Computed values

Compound  Symmetry  Case  Method  Remark  Result
inverse Heusler Fe2NiGa  -  -  SevenNet-0 (machine-learned potential)  without LO-TO splitting  highest zone-center phonon frequency 208 cm-1
MnNiSe3  R-3  (0001) face, 10.5 Å film  PBEsol  -  work function 5.11 eV
Ti2Ru3Sb2  R3m  (11-20) surface, 10.9 Å film  HSEsol  -  calculated band gap 0.28 eV
Ni2PtF8  C2/m  (100) surface, 9.2 Å film  r²SCAN  not the ground state  ionization energy 7.39 eV
CoNiB2  Amm2  -  RPA@r2SCAN  -  energy of mixing from CoB and NiB in the Cmcm structure 0.190 meV/atom
IrRh2CoAl4  R-3m  (10-10) face, 6.0 Å film  r²SCAN  -  work function 4.50 eV
TaRh4  I4/mmm  -  PBEsol  -  volume 14.3 Å³/atom
Mn3WFe2B4  Amm2  -  TM  -  density of states within about 0.4 eV of the Fermi level 0.554 states/eV per atom; spin polarisation near the Fermi level 10.91 %; largest spin moment on one atom 2.367 μB